r2SCAN+rVV10 predicts that monoclinic C12H9BrClN3O3 in Cc, No. 9 has an elastic constant (C46) of 3.8 GPa.